Simulation summary

We ran derived from a search for surface states (r²SCAN+rVV10) on Mg₆SbAsN₂ (P4/mmm) (remark: may differ on a face or cut of like energy) and found that its semi-local surface gap normalised to the bulk value, Eg,surf/Eg,bulk is 77 %. When the (011̄2) facet of Mg₃BeGa₅ (P321) is calculated with r2SCAN, the surface energy γ is 0.94 J/m^2. We ran r2SCAN on Ca15Ge8SiO32 (P1) and found that its bulk modulus K is 89 GPa. When the (0001) facet of moncheite (platinum ditelluride) (slab: large) is calculated with BEEF-vdW, on RPBE's structures, the BEEF-vdW hydrogen adsorption energy E_ads is 1.08 eV, the adsorption energy ΔE_ads of OOH calculated with the BEEF-vdW functional is 4.23 eV and the ΔΔE_ads(H − OOH) from DFT with BEEF-vdW is -3.15 eV. When Ba3MgSi2O8 (P-3) is calculated with r2SCAN, the heat of formation is -3.23 eV per atom. We ran r2SCAN on Hf₁₅Ga₅Sn₄ (Cmcm) and found that its crystallographic density Dx is 11.80 g cm⁻³, its E_hull (compound itself excluded from the hull) is 8 meV/atom, its atomization energy per atom is 5.60 eV per atom and its DOS at EF is 0.38 per eV per atom. When TeSO₅ (P1̄) is calculated with r²SCAN+D4, the crystallographic density Dx is 4.22 g cm⁻³ and the E_hull (compound itself excluded from the hull) is -18 meV/atom. When Ca8NbMo7O32 (P-4) is calculated with r²SCAN+U (remark: the magnetic order is undecided), the net magnetization is 0.02 μ_B/atom.